{"formula": "FeSi", "sg": "C2/m", "case": "(010) surface", "xc": "r²SCAN", "work function φ [eV]": 4.97}
{"formula": "ScInN₂ (scandium indium nitride)", "sg": "P2/m, no. 10", "xc": "r²SCAN", "theoretical band gap [eV]": 0.16}
{"formula": "Y₂Pt₃Si (yttrium platinum silicide)", "sg": "Pmc2₁, no. 26", "case": "spin-unpolarized", "xc": "r²SCAN", "formation enthalpy [eV atom⁻¹]": -1.28}
{"formula": "K₂SrTc₂O₅F₂", "sg": "P4/nmm, no. 129", "xc": "r²SCAN", "maximum local moment m_max [μB]": 1.43, "μ_0M_s [T]": 0.00, "energy change from FM to the most stable non-FM ordering [meV per magnetic atom]": -360}